First-principles data

Q: What does r²SCAN give for orthorhombic Sr6Ga2Sn in Immm, orthorhombic?
A: The formation energy from the elements is -0.43 eV/atom.

Task: estimate the r²SCAN+U result for a random alloy of LaTi0.125Y0.875O3 in Pnma.
Answer: net magnetic spin moment μ_spin 0.00 μ_B/atom